HSE06 run on diopside (calcium magnesium metasilicate) [C2/c] finished: calculated min. direct gap = 7.01 eV
an optimally tuned hybrid (PBE-based) run on Ba3ZnO4 [R-3c] finished: tuned amount of Fock exchange in the short range = 22.9 %, ⟨r²⟩ − ⟨r⟩² of the Wannier function used for tuning = 1.82 Å²
r2SCAN+rVV10 run on scandium(III) telluride [Fddd] finished: net magnetization = 0.00 μ_B/atom
r2SCAN+rVV10 run on manganese carbodiimide [R-3m] finished: bulk modulus = 107 GPa
r²SCAN run on SmNi3Zn9 [C2/m], (041) face, ISPIN = 1 finished: γ_surf = 1.45 J m-2
r²SCAN run on BaPdSi3 [I4mm], (112) face finished: γ_surf = 0.76 J m-2
r2SCAN (on a learned potential's structures, which DFT didn't relax again where its forces were small, with any size correction from that potential's own relaxations) run on Sr3MgSi2O8 [C2/c], ion: Cu, by: interstitial, directions: 1 (remark: here with no correction for the supercell's size) finished: copper interstitial migration energy along the most favorable pathway = 0.873 eV
r²SCAN run on MnFe3 [P4/mmm], (101) face finished: γ_surf = 2.41 J m-2
r2SCAN+rVV10 run on K3In2Te4 [Pnnm] finished: formation energy from the elements = -0.89 eV/atom
r²SCAN run on Gd2Ru2In [P4/mbm] finished: formation energy from the elements = -0.35 eV/atom
r²SCAN run on Zr4BeN2 [Cmcm] finished: rigidity modulus = 115 GPa, E = 283 GPa
r²SCAN run on CaLu7Bi8O32 [P1], (111) surface (remark: perhaps lowered by a distortion) finished: γ_surf = 0.94 J m-2
r²SCAN run on GdTiSbO6 [P312] finished: formation energy from the elements = -2.81 eV/atom
r2SCAN+U run on α-gadolinium molybdate, (010) face, on: anion finished: ΔE_H* (anion site) = -0.37 eV
RPBE run on MnCoP2 [Pmc21], (102) face, slab: large finished: RPBE-calculated oxygen adsorption energy ΔE_O* = 0.02 eV
r²SCAN run on RhPt2Bi4 [C2/m] finished: V/N = 24.2 Å^3/atom
r²SCAN run on NaZr3N4 [Pm-3m] finished: net magnetization = 0.00 μ_B/atom
HSEsol run on SrMg3Cd8Zn4Te16 [I-4] finished: formation energy from the elements = -0.68 eV/atom
the study of a defect (r2SCAN, along one configuration coordinate) run on LaV3O9 [P21/m], N-on-O substitution finished: total Huang-Rhys (HR) factor of the defect centre = 13.3, acceptor emission bandwidth at RT = 0.635 eV
r2SCAN+rVV10 run on calcium silicofluoride [R-3], (01-12) face finished: valence band maximum below the vacuum level = 9.51 eV
r2SCAN+rVV10 run on Mg2TeO5 [Cmcm], (100) face finished: γ_surf = 1.07 J m-2
RPBE run on zinc-blende gallium(III) arsenide, (110) face (remark: on (110), next to As and Ga) finished: activation barrier Ea for dissociating gaseous H2 on the surface, calculated with the RPBE functional = 1.11 eV, RPBE transition-state energy for H2 dissociation = 1.11 eV, RPBE energy of H2 fragments coadsorbed on neighboring sites = 0.17 eV
r2SCAN+rVV10 run on La2YO3 [C2/m] finished: bulk modulus = 126 GPa
r²SCAN run on Mg5SeS4 [R-3m] finished: DOS effective mass of electrons mde = 0.75 m0, DOS effective mass md* for holes = 2.57 m0, closest approach in energy of the next band to the lowest conduction band in the vicinity of the CBM = 0.75 eV, electron effective mass in the lightest direction = 0.35 m0, heaviest principal electron mass = 0.36 m0, energy separation between the CBM and the opposite-spin conduction band edge = 0.00 eV
r²SCAN run on Cu3VTeS3 [R3m] finished: net magnetization = 0.00 μ_B/atom
r²SCAN run on CrNi6Ga [P4/mmm] finished: V/N = 11.0 Å^3/atom
HSE06 run on rock-salt scandium mononitride finished: calculated min. direct gap = 2.01 eV; vs measured: smallest direct gap 2.1 eV (rock-salt)
r²SCAN run on CaBi2O4 [C2/c], (10-1) surface finished: valence band maximum below the vacuum level = 5.19 eV
r²SCAN run on Nb6PdPt [Pm-3] finished: bulk modulus = 206 GPa
LDA run on B20 PtAl [P213], (201) face finished: workfunction = 5.09 eV
r²SCAN run on CsAu3Si2 [Pmmn], (001) face finished: workfunction = 3.92 eV
r²SCAN run on NpRh3 [Pm-3m] finished: net magnetization = 0.00 μ_B/atom